Simulation summary

compound  space group  theory  mean imaginary part of the interband dielectric function from 800 to 2500 nm
orthorhombic Ti₆ZnC₄  #63  r2SCAN meta-GGA  28
Zr2FeAu  P4/mmm  r2SCAN meta-GGA  39
hexagonal Sc₃Zr  #194  r2SCAN meta-GGA  29
tetragonal TaRh₂Cu  #123  r2SCAN meta-GGA  20